Relaxed structures from a DFT study of these cases:
- an O vacancy with added H near the interface of monoclinic HfO2(001) on amorphous SiO2
- an O vacancy near the interface of monoclinic HfO2(001) on amorphous SiO2

They can include metastable forms and reference structures, such as a clean host or a free molecule. Learned potentials proposed many of the starting structures, and made any amorphous part.

A periodic cell (Hf50O177Si39, charge +1, net moment 1 μB), relaxed in r2SCAN:
266
Lattice="11.4649 0 0 0.1224 11.5557 0 0 0 26.6217" pbc="T T T"
O 10.51 1.871 0.108
O 2.851 8.68 0.124
O 7.964 8.846 0.08
O 3.463 11.363 0.074
O 0.51 4.112 0.165
O 1.226 6.776 0.264
O 2.768 2.316 0.542
O 9.595 5.373 0.516
O 0.566 9.361 0.523
O 6.46 6.257 0.58
O 7.415 0.14 0.75
Hf 5.644 11.291 0.704
Hf 9.97 9.069 0.974
Hf 7.587 4.697 1.199
Hf 3.127 6.764 1.168
Hf 0.756 2.249 1.27
Hf 9.074 0.859 1.407
Hf 4.632 3.129 1.463
Hf 6.92 7.828 1.638
Hf 2.391 10.142 1.557
O 8.191 2.743 1.718
Hf 11.463 5.574 1.653
O 5.732 9.486 1.724
O 1.189 0.332 1.787
O 3.615 4.909 1.797
O 10.614 7.391 2.037
O 5.432 1.434 2.415
O 10.1 10.704 2.408
O 0.882 3.776 2.606
O 3.23 8.337 2.573
O 10.782 1.754 2.747
O 6.197 4.074 2.728
O 7.861 6.09 2.691
O 8.56 8.65 2.696
O 3.925 10.931 2.731
O 1.684 6.276 2.777
O 8.159 0.619 3.316
O 3.501 2.83 3.256
O 10.367 5.152 3.317
O 5.754 7.437 3.304
O 1.252 9.756 3.281
Hf 7.129 2.338 3.634
Hf 0.196 0.009 3.673
Hf 4.855 9.284 3.693
Hf 2.599 4.598 3.752
Hf 9.479 6.995 3.78
Hf 3.989 1.012 4.06
Hf 8.662 10.321 4.08
Hf 10.849 3.337 4.203
Hf 6.316 5.656 4.22
Hf 1.749 7.957 4.178
O 1.937 0.766 4.411
O 6.645 9.993 4.379
O 8.836 3.088 4.479
O 4.306 5.345 4.508
O 11.241 7.559 4.595
O 5.88 1.321 5.03
O 10.545 10.55 5.046
O 1.313 3.627 5.141
O 3.65 8.245 5.141
O 8.228 5.942 5.217
O 11.146 1.466 5.338
O 4.382 10.709 5.314
O 6.587 3.79 5.35
O 2.046 6.08 5.405
O 8.947 8.405 5.367
O 3.599 2.027 5.911
O 1.363 8.983 5.935
O 8.268 11.27 5.909
O 10.494 4.35 6.005
O 5.936 6.647 6.015
Hf 1.593 1.725 6.305
Hf 6.273 10.954 6.282
Hf 8.472 4.057 6.368
Hf 3.916 6.347 6.387
Hf 10.843 8.62 6.37
Hf 9.891 0.406 6.72
Hf 5.322 2.738 6.721
Hf 0.771 5.055 6.823
Hf 7.699 7.342 6.824
Hf 3.123 9.653 6.75
O 2.148 11.439 7.043
O 8.95 2.216 7.11
O 4.38 4.534 7.144
O 6.708 9.125 7.084
O 11.312 6.852 7.244
O 6.206 1.026 7.646
O 1.656 3.336 7.727
O 10.879 10.27 7.65
O 8.574 5.635 7.813
O 4.001 7.95 7.761
O 0.096 1.278 7.946
O 4.776 10.514 7.92
O 7.008 3.615 7.984
O 2.444 5.907 8.039
O 9.344 8.188 8.028
O 8.819 0.072 8.514
O 4.284 2.426 8.537
O 2.01 9.294 8.506
O 11.167 4.707 8.647
O 6.651 7.024 8.675
Hf 7.909 1.865 8.909
Hf 5.66 8.806 8.946
Hf 1.09 11.106 8.887
Hf 3.327 4.202 8.989
Hf 10.227 6.51 9.093
Hf 4.7 0.591 9.291
Hf 0.164 2.882 9.388
Hf 9.379 9.822 9.372
Hf 7.101 5.199 9.461
Hf 2.494 7.554 9.466
O 2.704 0.249 9.668
O 7.387 9.53 9.718
O 9.633 2.438 9.858
O 5.093 4.88 9.866
O 0.531 7.097 9.927
O 6.59 0.837 10.248
O 11.264 10.124 10.208
O 2.031 3.169 10.312
O 8.969 5.385 10.431
O 4.432 7.732 10.388
O 0.459 0.987 10.547
O 7.334 3.289 10.536
O 5.132 10.23 10.509
O 2.83 5.6 10.64
O 9.688 7.929 10.713
O 4.316 1.611 11.072
O 2.114 8.84 11.108
O 8.965 10.954 11.132
O 11.255 3.844 11.271
Hf 2.311 1.204 11.542
O 6.71 6.106 11.509
Hf 9.218 3.614 11.609
Hf 4.703 5.91 11.644
Hf 7.056 10.456 11.606
Hf 0.116 8.253 11.715
Hf 6.128 2.189 11.801
Hf 10.749 11.533 11.841
Hf 3.86 9.461 11.909
Hf 1.558 4.582 12.043
Hf 8.405 7.017 12.38
O 7.523 8.751 12.357
O 3.028 11.137 12.354
O 5.003 3.846 12.494
O 1.462 6.882 12.581
O 10.991 9.829 12.713
O 9.634 1.651 12.799
O 7.209 0.661 12.879
O 2.538 2.88 12.856
O 4.014 7.698 12.999
O 0.696 0.654 13.145
O 7.603 3.066 13.053
O 9.355 4.922 13.107
O 10.473 7.065 13.15
O 5.459 10.498 13.089
O 3.282 5.386 13.278
O 4.773 1.582 13.611
Si 3.996 3.089 13.556
Si 2.717 6.882 13.599
Si 8.245 1.698 13.656
O 0.479 4.779 13.659
Si 10.593 5.589 13.935
Si 5.029 0.033 14.253
O 8.033 6.919 14.344
O 1.602 9.825 14.26
Si 0.835 11.292 14.471
O 3.885 3.514 15.064
O 2.309 7.407 15.075
O 3.927 11.004 15.091
O 10.788 11.027 15.052
O 8.199 1.672 15.278
O 6.137 0.242 15.396
O 10.429 5.444 15.534
Si 1.596 8.796 15.53
O 8.94 9.105 15.51
O 1.532 0.423 15.71
Si 8.177 7.672 15.749
O 11.503 8.62 15.898
Si 10.333 9.758 15.973
Si 6.886 1.384 16.244
Si 2.898 11.119 16.317
O 5.996 2.742 16.436
O 6.72 7.902 16.385
Si 4.603 3.589 16.497
O 2.402 9.604 16.696
O 4.769 5.169 16.783
O 8.95 6.884 16.966
Si 10.21 5.882 17.07
O 3.529 2.977 17.525
O 10.216 10.282 17.48
O 3.429 0.321 17.573
O 11.51 6.66 17.637
O 4.516 7.731 17.608
O 7.204 0.779 17.708
Si 6.026 8.334 17.764
Si 4.125 6.176 17.887
O 6.27 9.918 17.886
O 2.535 6.021 18.003
O 10.004 4.654 18.149
Si 3.084 1.692 18.379
O 1.506 1.694 18.69
Si 7.024 11.081 18.723
Si 1.161 6.378 18.761
Si 10.058 10.551 19.05
O 6.57 7.688 19.168
O 4.812 5.714 19.277
O 10.746 0.338 19.421
O 8.463 10.659 19.361
Si 10.692 4.351 19.616
O 3.983 1.742 19.705
O 0.642 5.143 19.67
O 1.36 7.681 19.683
Si 0.373 1.449 19.825
O 10.753 9.349 19.896
O 5.971 11.413 19.902
O 10.988 2.808 19.95
Si 6.037 6.431 20.035
O 7.259 5.404 20.235
Si 0.728 8.906 20.498
O 1.815 10.12 20.457
Si 4.82 0.8 20.706
O 9.736 4.858 20.821
O 1.166 1.001 21.193
Si 8.274 5.039 21.438
O 5.419 6.815 21.502
O 5.805 1.727 21.58
Si 2.191 11.246 21.575
O 3.794 11.553 21.561
O 7.71 3.653 22.127
O 5.147 4.195 22.062
O 0.528 8.5 22.064
Si 6.23 3.032 22.399
O 8.288 6.296 22.489
Si 5.053 5.715 22.628
O 1.722 10.628 23.028
O 3.643 5.877 23.358
Si 0.744 9.362 23.408
O 6.124 5.823 23.837
Si 7.494 6.652 23.867
O 6.116 2.54 23.956
O 10.791 9.861 23.984
O 7.181 8.195 24.211
O 10.143 0.769 24.332
O 11.363 3.045 24.46
O 8.289 10.473 24.497
O 1.337 8.421 24.596
O 3.594 1.578 24.658
O 1.959 4.638 24.698
Si 3.441 5.246 24.841
O 10.936 5.582 24.824
Si 9.816 10.83 24.807
Si 4.922 2.483 25.017
O 8.35 6.009 25.071
Si 11.125 1.657 25.211
Si 0.474 4.384 25.166
O 4.403 3.992 25.298
Si 7.304 9.431 25.266
O 1.146 1.065 25.658
Si 9.783 6.253 25.737
O 5.953 10.2 25.679
Si 2.762 1.14 25.982
O 3.693 6.327 25.971
O 10.232 7.761 26.017
Si 1.35 8.284 26.191
O 9.961 10.824 26.429
O 5.349 1.872 26.469

A periodic cell (HHf50O177Si39, charge +3), relaxed in r2SCAN:
267
Lattice="11.4649 0 0 0.1224 11.5557 0 0 0 26.6217" pbc="T T T"
O 10.717 1.757 0.005
O 0.537 4.109 0.118
O 2.906 8.611 0.125
O 7.978 8.832 0.097
O 1.286 6.739 0.23
O 3.55 11.293 0.197
O 0.582 9.305 0.466
O 7.354 0.274 0.582
O 2.843 2.317 0.633
O 9.512 5.247 0.57
O 6.173 6.237 0.598
Hf 5.663 11.122 0.72
Hf 7.49 4.626 1.037
Hf 9.975 9.01 0.956
Hf 9.069 0.821 1.311
Hf 0.779 2.233 1.287
Hf 3.075 6.766 1.252
O 8.196 2.761 1.628
Hf 11.428 5.538 1.64
Hf 6.899 7.762 1.629
Hf 2.371 10.096 1.588
Hf 4.517 3.146 1.665
O 1.222 0.312 1.765
O 3.569 4.926 1.842
O 5.764 9.445 1.765
O 10.622 7.349 2.019
O 5.307 1.348 2.235
O 10.072 10.672 2.365
O 0.88 3.768 2.604
O 6.175 4.014 2.649
O 7.829 6.007 2.553
O 3.216 8.277 2.599
O 10.768 1.733 2.691
O 8.554 8.588 2.681
O 1.643 6.274 2.768
O 3.883 10.822 2.802
O 8.106 0.568 3.186
O 10.357 5.12 3.303
O 5.778 7.414 3.315
O 1.205 9.72 3.257
O 3.468 2.824 3.374
Hf 7.158 2.302 3.599
Hf 0.281 11.545 3.664
Hf 2.526 4.62 3.831
Hf 9.454 6.954 3.768
Hf 4.85 9.236 3.764
Hf 3.944 0.934 4.091
Hf 8.645 10.286 4.064
Hf 10.828 3.309 4.211
Hf 6.293 5.619 4.215
Hf 1.698 7.948 4.221
O 1.903 0.722 4.407
O 8.816 3.026 4.449
O 6.634 9.962 4.379
O 4.281 5.33 4.494
O 11.201 7.527 4.591
O 5.86 1.31 4.932
O 10.521 10.53 5.017
O 1.283 3.603 5.157
O 8.197 5.921 5.153
O 3.624 8.226 5.16
O 11.122 1.444 5.312
O 6.572 3.768 5.309
O 8.922 8.387 5.349
O 4.384 10.687 5.342
O 2.02 6.063 5.402
O 8.251 11.289 5.847
O 3.581 1.942 5.934
O 1.329 8.967 5.939
O 10.46 4.334 5.979
O 5.917 6.617 5.994
Hf 1.563 1.693 6.332
Hf 6.272 10.932 6.301
Hf 8.44 4.036 6.372
Hf 3.899 6.329 6.412
Hf 10.801 8.599 6.388
Hf 9.864 0.392 6.728
Hf 5.294 2.722 6.715
Hf 7.673 7.328 6.823
Hf 3.1 9.632 6.794
Hf 0.731 5.032 6.862
O 2.12 11.41 7.045
O 8.933 2.207 7.098
O 4.353 4.508 7.124
O 6.698 9.116 7.08
O 11.294 6.839 7.245
O 6.183 1.013 7.61
O 10.85 10.251 7.641
O 1.632 3.304 7.731
O 8.547 5.618 7.772
O 3.985 7.922 7.769
O 0.067 1.254 7.936
O 4.758 10.489 7.934
O 6.98 3.597 7.962
O 2.422 5.88 8.038
O 9.317 8.17 8.021
O 8.775 0.049 8.487
O 4.279 2.419 8.532
O 1.987 9.273 8.515
O 11.136 4.687 8.636
O 6.633 7.012 8.656
Hf 7.885 1.855 8.913
Hf 1.065 11.089 8.908
Hf 3.311 4.184 9.009
Hf 5.641 8.793 8.974
Hf 10.202 6.502 9.111
Hf 4.67 0.581 9.304
Hf 0.141 2.862 9.408
Hf 9.353 9.808 9.392
Hf 7.073 5.188 9.466
Hf 2.473 7.532 9.503
O 2.677 0.248 9.664
O 7.365 9.517 9.724
O 9.608 2.419 9.846
O 5.07 4.873 9.862
O 0.508 7.067 9.942
O 6.567 0.835 10.238
O 11.243 10.114 10.21
O 2.014 3.165 10.316
O 8.953 5.359 10.391
O 4.422 7.725 10.393
O 0.436 0.978 10.55
O 7.31 3.281 10.524
O 5.113 10.226 10.523
O 2.816 5.598 10.653
O 9.666 7.92 10.71
O 4.294 1.609 11.07
O 2.101 8.818 11.118
O 8.951 10.951 11.128
O 11.235 3.832 11.266
O 6.697 6.096 11.497
Hf 2.288 1.207 11.561
Hf 9.194 3.605 11.607
Hf 7.035 10.462 11.622
Hf 4.686 5.901 11.667
Hf 0.093 8.235 11.739
Hf 6.104 2.188 11.809
Hf 3.849 9.457 11.932
Hf 10.736 11.525 11.863
Hf 1.535 4.581 12.071
O 3.01 11.132 12.342
Hf 8.369 7.02 12.416
O 7.491 8.755 12.362
O 4.987 3.854 12.498
O 1.442 6.873 12.609
O 10.981 9.818 12.721
O 9.621 1.654 12.789
O 7.199 0.664 12.877
O 2.528 2.884 12.869
O 7.59 3.065 13.042
O 4.007 7.676 12.995
O 0.699 0.666 13.143
O 9.315 4.937 13.08
O 5.442 10.514 13.102
O 10.442 7.064 13.164
O 3.258 5.378 13.299
O 4.771 1.599 13.614
Si 3.984 3.104 13.579
Si 2.706 6.881 13.623
Si 8.236 1.703 13.659
O 0.43 4.766 13.661
Si 10.547 5.579 13.943
Si 5.038 0.053 14.274
O 1.617 9.858 14.274
O 7.996 6.928 14.364
Si 0.858 11.328 14.491
O 3.878 3.528 15.088
O 2.322 7.44 15.09
O 3.937 11.043 15.118
O 10.808 11.065 15.056
O 8.21 1.691 15.276
O 6.155 0.269 15.405
O 8.989 9.12 15.424
O 10.351 5.409 15.531
Si 1.619 8.835 15.553
O 1.551 0.467 15.724
Si 8.194 7.726 15.746
O 11.53 8.665 15.932
Si 10.345 9.788 15.964
Si 6.898 1.421 16.253
O 6.014 2.782 16.418
O 6.762 8.066 16.383
Si 2.913 11.165 16.35
Si 4.624 3.627 16.511
O 2.424 9.647 16.717
O 4.809 5.207 16.786
O 8.974 6.943 16.962
Si 10.198 5.891 17.064
O 10.145 10.293 17.468
O 3.436 0.373 17.608
O 3.574 3.025 17.57
O 0.1 6.604 17.557
O 4.559 7.782 17.605
O 7.204 0.846 17.729
Si 6.042 8.446 17.761
Si 4.188 6.224 17.895
O 2.604 6.049 18.032
O 6.192 10.036 17.954
O 9.972 4.702 18.184
Si 3.094 1.747 18.415
O 1.512 1.755 18.709
Si 1.188 6.369 18.719
Si 7.01 11.174 18.769
Si 10.032 10.581 19.038
O 6.653 7.795 19.132
O 4.917 5.795 19.28
O 10.755 0.356 19.375
O 8.447 10.715 19.384
Si 10.71 4.376 19.62
O 0.679 5.131 19.632
O 1.315 7.687 19.633
Si 0.359 1.473 19.813
O 3.96 1.795 19.77
O 10.719 9.374 19.891
O 5.898 0.011 19.993
O 10.963 2.824 19.958
Si 6.144 6.545 20.003
O 7.379 5.549 20.241
O 1.789 10.107 20.445
Si 0.693 8.9 20.462
Si 4.779 0.855 20.783
O 9.817 4.913 20.87
O 1.13 0.996 21.191
Si 8.33 5.033 21.429
O 5.537 6.961 21.477
Si 2.148 11.234 21.557
O 3.751 11.547 21.58
O 5.63 1.776 21.812
O 7.734 3.594 21.947
O 5.224 4.346 22.015
O 0.51 8.462 22.032
Si 6.245 3.131 22.387
Si 5.047 5.864 22.537
O 8.277 6.135 22.653
O 1.669 10.606 23.015
O 3.561 6.078 23.136
Si 0.743 9.303 23.378
O 5.952 5.977 23.899
Si 7.434 6.601 23.943
O 6.319 2.908 24.02
O 10.79 9.708 24.045
O 7.316 8.178 24.214
O 10.4 0.656 24.291
O 0.173 2.97 24.391
Si 3.255 5.337 24.526
O 8.328 10.511 24.51
O 1.689 5.157 24.605
O 1.403 8.369 24.559
O 3.951 3.895 24.664
O 10.608 5.328 24.788
Si 9.884 10.794 24.794
Si 11.408 1.564 25.125
Si 5.184 2.968 25.131
Si 0.395 4.391 25.12
O 8.108 5.916 25.273
Si 7.366 9.425 25.251
O 4.424 1.515 25.38
O 1.496 1.056 25.5
O 5.963 10.087 25.668
Si 9.633 6.123 25.782
O 3.827 6.172 25.868
H 4.816 6.162 25.974
O 10.169 7.598 26.043
Si 3.013 1.129 26.116
Si 1.405 8.251 26.15
O 9.959 10.799 26.431
O 5.784 3.467 26.582

A periodic cell (HHf50O177Si39, charge +3), relaxed in r2SCAN:
267
Lattice="11.4649 0 0 0.1224 11.5557 0 0 0 26.6217" pbc="T T T"
O 10.534 1.873 0.089
O 2.615 8.65 0.11
O 3.479 11.366 0.077
O 0.491 4.106 0.193
O 1.143 6.717 0.245
O 9.659 5.498 0.408
O 6.724 6.054 0.495
O 2.766 2.309 0.579
O 0.477 9.422 0.612
Hf 5.628 11.261 0.733
O 7.396 0.085 0.821
Hf 9.933 9.132 1.012
Hf 2.994 6.827 1.1
Hf 0.74 2.241 1.282
Hf 7.91 4.752 1.339
Hf 9.084 0.848 1.373
Hf 4.518 3.143 1.538
Hf 6.951 7.788 1.489
Hf 2.341 10.126 1.507
O 8.224 2.733 1.649
Hf 11.461 5.557 1.668
O 5.744 9.398 1.701
O 1.174 0.326 1.781
O 3.586 4.959 1.815
O 10.55 7.4 2.031
O 10.083 10.681 2.408
O 5.392 1.454 2.47
O 0.843 3.786 2.632
O 6.234 4.054 2.601
O 3.248 8.314 2.551
O 8.467 8.648 2.649
O 10.761 1.733 2.735
O 7.811 6.176 2.746
O 3.952 10.926 2.69
O 1.618 6.287 2.794
O 3.433 2.832 3.236
O 10.186 5.081 3.187
H 4.699 6.892 3.188
O 5.589 7.28 3.167
O 8.163 0.613 3.303
O 1.272 9.754 3.282
Hf 7.102 2.282 3.617
Hf 0.197 0.004 3.683
Hf 4.818 9.354 3.686
Hf 2.553 4.63 3.774
Hf 9.479 7.014 3.792
Hf 3.972 1.01 4.088
Hf 8.641 10.314 4.09
Hf 10.817 3.317 4.21
Hf 1.739 7.968 4.19
Hf 6.37 5.529 4.292
O 1.929 0.756 4.406
O 6.624 9.931 4.363
O 8.798 3.082 4.46
O 4.316 5.356 4.461
O 11.243 7.509 4.597
O 5.882 1.308 5.039
O 10.535 10.541 5.032
O 1.295 3.632 5.142
O 3.663 8.258 5.106
O 8.245 5.917 5.226
O 11.135 1.467 5.324
O 6.568 3.768 5.327
O 8.943 8.403 5.336
O 4.372 10.727 5.291
O 2.068 6.077 5.399
O 3.588 2.04 5.892
O 5.941 6.66 5.944
O 1.355 8.967 5.932
O 8.25 11.256 5.889
O 10.483 4.361 5.972
Hf 1.577 1.722 6.321
Hf 6.263 10.937 6.305
Hf 8.486 4.032 6.396
Hf 3.92 6.341 6.399
Hf 10.835 8.605 6.385
Hf 9.885 0.386 6.733
Hf 5.31 2.716 6.757
Hf 0.769 5.047 6.845
Hf 7.697 7.33 6.844
Hf 3.111 9.648 6.769
O 2.15 11.436 7.034
O 8.958 2.2 7.105
O 4.4 4.536 7.13
O 6.71 9.113 7.076
O 11.317 6.846 7.245
O 6.195 0.998 7.65
O 10.878 10.249 7.642
O 1.652 3.32 7.722
O 3.999 7.935 7.739
O 8.567 5.613 7.812
O 0.086 1.261 7.934
O 4.768 10.495 7.909
O 7.003 3.587 7.972
O 2.444 5.888 8.03
O 9.335 8.171 8.008
O 8.808 0.051 8.497
O 4.27 2.412 8.526
O 2.011 9.286 8.498
O 11.157 4.689 8.627
O 6.632 7.001 8.642
Hf 7.908 1.846 8.928
Hf 1.086 11.1 8.901
Hf 3.324 4.197 9.006
Hf 5.655 8.793 8.959
Hf 10.222 6.498 9.109
Hf 4.689 0.576 9.314
Hf 0.158 2.869 9.405
Hf 9.373 9.801 9.393
Hf 7.095 5.184 9.483
Hf 2.488 7.542 9.488
O 2.696 0.244 9.664
O 7.378 9.512 9.714
O 9.628 2.421 9.853
O 5.089 4.859 9.864
O 0.53 7.07 9.93
O 11.264 10.122 10.202
O 6.586 0.832 10.25
O 2.032 3.169 10.308
O 8.974 5.369 10.42
O 4.435 7.726 10.375
O 0.455 0.983 10.546
O 7.333 3.279 10.535
O 5.126 10.227 10.506
O 2.834 5.6 10.639
O 9.688 7.93 10.688
O 4.31 1.609 11.066
O 2.116 8.822 11.104
O 8.963 10.948 11.121
O 11.252 3.832 11.263
O 6.708 6.095 11.489
Hf 2.302 1.204 11.56
Hf 9.215 3.6 11.625
Hf 7.051 10.456 11.617
Hf 4.698 5.894 11.662
Hf 0.111 8.238 11.725
Hf 6.122 2.182 11.818
Hf 3.864 9.454 11.921
Hf 10.747 11.528 11.855
Hf 1.554 4.58 12.061
O 7.514 8.748 12.349
O 3.023 11.126 12.335
Hf 8.387 7.011 12.408
O 5.001 3.847 12.494
O 1.458 6.87 12.588
O 10.979 9.815 12.702
O 9.632 1.649 12.795
O 7.214 0.654 12.878
O 2.541 2.879 12.862
O 4.018 7.672 12.982
O 0.705 0.649 13.138
O 7.602 3.056 13.055
O 9.341 4.921 13.104
O 10.458 7.058 13.134
O 5.453 10.504 13.087
O 3.273 5.374 13.283
O 4.776 1.584 13.605
Si 3.998 3.094 13.574
Si 2.716 6.875 13.609
Si 8.246 1.69 13.669
O 0.457 4.764 13.651
Si 10.581 5.587 13.938
Si 5.032 0.035 14.265
O 8 6.914 14.345
O 1.608 9.831 14.253
Si 0.845 11.299 14.48
O 10.789 11.029 15.029
O 3.902 3.526 15.076
O 2.319 7.418 15.074
O 3.922 11.014 15.089
O 8.208 1.664 15.284
O 6.144 0.248 15.397
O 10.426 5.471 15.529
Si 1.602 8.807 15.533
O 8.948 9.09 15.467
O 1.536 0.433 15.715
Si 8.159 7.681 15.752
O 11.508 8.627 15.887
Si 10.328 9.758 15.954
Si 6.893 1.386 16.259
Si 2.905 11.131 16.33
O 6.014 2.751 16.433
O 6.708 7.946 16.382
Si 4.624 3.601 16.515
O 2.404 9.616 16.698
O 4.784 5.18 16.807
O 8.921 6.88 16.96
Si 10.193 5.893 17.07
O 3.554 2.982 17.54
O 10.182 10.287 17.452
O 3.448 0.33 17.579
O 4.505 7.741 17.607
O 7.199 0.778 17.719
O 11.474 6.688 17.652
Si 6.014 8.341 17.775
Si 4.099 6.19 17.887
O 6.252 9.923 17.931
O 2.506 6.037 17.953
O 10 4.64 18.114
Si 3.107 1.7 18.394
O 1.526 1.7 18.687
Si 1.148 6.381 18.748
Si 7.026 11.087 18.747
Si 10.058 10.55 19.027
O 6.561 7.658 19.162
O 4.734 5.744 19.309
O 10.765 0.328 19.387
O 8.47 10.662 19.368
Si 10.692 4.336 19.577
O 0.64 5.13 19.642
O 4.002 1.75 19.725
O 1.366 7.665 19.693
Si 0.377 1.447 19.802
O 10.981 2.797 19.925
O 10.76 9.341 19.855
O 5.998 11.44 19.944
Si 6.008 6.411 20.027
O 7.199 5.335 20.191
Si 0.725 8.905 20.477
O 1.818 10.115 20.456
Si 4.824 0.806 20.737
O 9.719 4.846 20.769
O 1.159 1.006 21.18
Si 8.257 5.027 21.369
O 5.454 6.796 21.526
O 3.664 0 21.576
Si 2.183 11.252 21.561
O 5.784 1.718 21.667
O 0.49 8.522 22.05
O 7.722 3.666 22.137
O 5.157 4.187 22.154
Si 6.256 3.028 22.444
O 8.284 6.344 22.357
Si 5.122 5.719 22.676
O 1.689 10.657 23.022
Si 0.711 9.393 23.381
O 3.738 5.896 23.463
Si 7.554 6.763 23.737
O 6.24 5.846 23.858
O 6.187 2.571 24.03
O 10.746 9.893 23.968
O 7.128 8.296 24.064
O 10.159 0.817 24.326
O 11.474 3.069 24.462
O 8.257 10.558 24.488
O 1.277 8.468 24.59
O 3.676 1.643 24.732
O 11.086 5.609 24.777
Si 9.797 10.885 24.779
O 2.109 4.638 24.885
Si 3.583 5.286 24.947
O 8.561 6.355 24.921
Si 5.013 2.527 25.105
Si 11.172 1.681 25.19
Si 0.581 4.394 25.191
Si 7.287 9.46 25.179
O 4.539 4.042 25.475
Si 9.962 6.375 25.628
O 1.179 1.065 25.657
O 5.954 10.186 25.71
Si 2.786 1.151 25.988
O 3.86 6.401 26.048
O 10.573 7.851 25.989
Si 1.012 8.258 26.166
O 9.906 10.857 26.418
O 5.418 1.946 26.586
O 8.002 8.756 26.588
